We ran OFR2 on a (001) slab of barite (BaSO4) (3.6 Å film) and found that its ionization energy is 6.19 eV. We ran DFT (r2SCAN) on a (010) slab of Sr3Cd2P4 [#12] (8.6 Å film) and found that its ionization energy is 3.23 eV. When a sheet of Mo3S2Se3Te [Cm] (2 layers) is calculated with HISS (remark: doubtful), the ionization energy is 4.66 eV. When a (11-20) slab of LiSn3BiTe5 [#160] (8.8 Å film) is calculated with DFT (r2SCAN), the ionization energy is 4.70 eV. We ran hybrid DFT (HSE06) on a (100) slab of Rb2PdP2 [#63] (6.5 Å film) and found that its ionization energy is 1.77 eV. When a (010) slab of Ag2SiTe3 [#14] (10.9 Å film) is calculated with DFT (r2SCAN), the ionization energy is 5.22 eV. We ran DFT (LDA) on a (11-20) slab of ordered In0.6Ga0.4P0.4Sb0.6 [#160] (8.6 Å film) and found that its ionization energy is 4.88 eV. When the (001) surface of Li2O [P42/mnm] (13.8 Å film) is calculated with DFT-PBEsol, the ionization energy is 4.89 eV. When a (11-20) slab of CuInS2 [#160] (5.8 Å film) is calculated with r²SCAN+D4, the ionization energy is 4.85 eV. Measurements on CuInS2 (I-42d) find an ionisation energy of 5.05 eV. When a (11-20) slab of Zn2In2O5 [#160] (6.9 Å film) is calculated with DFT (r2SCAN), the ionization energy is 5.85 eV. We ran DFT (LDA) on a (010) slab of ordered Hg0.6Zn0.4Se0.2Te0.8 [#44] (6.6 Å film) and found that its ionization energy is 5.11 eV. We ran DFT-PBEsol on a film with its surfaces parallel to the (11-20) planes of Ga4AlN2P3 (about 7 Å thick (on the ordered crystal's own axes)) and found that its ionization energy is 5.44 eV. When a (010) slab of ordered Hg0.25Zn0.75S0.25Se0.75 [#8] (4.0 Å film) is calculated with DFT-PBEsol, the ionization energy is 5.73 eV. When the (001) surface of Zr5Te4 [I4/m] (3.8 Å film) is calculated with DFT (r2SCAN), the ionization energy is 3.70 eV. We ran DFT-PBEsol on a (100) slab of SrAuP [#109] (4.3 Å film) and found that its ionization energy is 2.10 eV. We ran hybrid DFT (HSE06) on a (10-10) slab of BaZrO3 [#167] (5.1 Å film) and found that its ionization energy is 5.27 eV. We ran HSE12s on a (101) slab of AcOBr [#129] (11.1 Å film) and found that its ionization energy is 5.08 eV. When a Br-for-S substitution (next to 2 Te and 1 Zr) in a sheet of ZrTeS4 (1 in 48) is calculated with HSE12s (remark: doubtful: the cells may differ in a second way, such as a distortion that only some of them made, so their differences needn't come from the stated change), the ionization energy is 4.81 eV. We ran MS1 on a (010) slab of Cs2CaCd2S4 [#12] (6.3 Å film) (remark: doubtful: the cell's symmetry or starting geometry may have kept it from a lower structure) and found that its ionization energy is 3.79 eV. When a (001) slab of ordered Sn0.25Ge0.75 [#63] (6.3 Å film, hydrogen-capped) is calculated with HISS (remark: doubtful: this k-mesh is coarse for a metal), the ionization energy is 5.10 eV. When a (001) slab of RhSbS [#198] (9.0 Å film) is calculated with sX-LDA, the ionization energy is 5.30 eV. When a (10-10) slab of CsK2At3 [#164] (13.5 Å film) is calculated with hybrid DFT (HSE06), the ionization energy is 5.04 eV. We ran DFT (r2SCAN) on a (010) slab of ordered In0.5Ga0.5P0.5Sb0.5 [#8] (10.6 Å film) and found that its ionization energy is 5.06 eV. When a (11-20) slab of NaGeBiTe3 [#156] (8.6 Å film) is calculated with DFT-PBEsol, the ionization energy is 4.60 eV. When a (11-20) slab of LiVSe2 [#160] (6.7 Å film) is calculated with DFT (LDA), the ionization energy is 5.22 eV. When a (110) slab of Fe2HfF8 [#121] (3.5 Å film) is calculated with r²SCAN+rVV10 (remark: doubtful: the cell isn't fully relaxed), the ionization energy is 6.48 eV. We ran DFT (LDA) on a (11-20) slab of ordered LiBaP0.5Sb0.5 [#187] (7.0 Å film) and found that its ionization energy is 3.10 eV. When a (110) slab of BaZrF6 [#67] (9.5 Å film) is calculated with r²SCAN+D3(BJ)-ATM, the ionization energy is 8.82 eV. When a two-dimensional structure of ordered Hf0.5Zr0.5S1.5Se0.5 [#12] (1 layer) is calculated with r²SCAN+D3(BJ), the ionization energy is 6.40 eV. We ran HISS on a (11-20) slab of KTlO2 [#166] (6.9 Å film) and found that its ionization energy is 5.89 eV. When a film with its surfaces parallel to the (100) planes of BaZrN2 (about 10 Å thick, with Sr for the outermost Ba) is calculated with DFT-PBEsol, the ionization energy is 2.90 eV. We ran DFT-PBEsol on a (010) slab of ordered Sn0.4Ge0.6Se0.8Te0.2 [#8] (8.2 Å film) and found that its ionization energy is 4.71 eV.